Simulation summary

When barium oxide (BaO) (P6_3/mmc, no. 194) is calculated with derived from the RPA on a second structure type (on r2SCAN's orbitals), the absolute value of the energy difference with respect to the NaCl-type structure in the random-phase approximation is 59 meV per atom. We ran derived from the RPA on a second structure type (on r2SCAN's orbitals) on wurtzite zinc sulfide (P6_3mc, no. 186) and found that its absolute value of the energy difference with respect to the NaCl-type structure in the random-phase approximation is 293 meV per atom. We ran derived from the RPA on a second structure type (on r2SCAN's orbitals) on zinc blende magnesium selenide (F-43m, no. 216) and found that its absolute value of the energy difference with respect to the NaCl-type structure in the random-phase approximation is 10 meV per atom.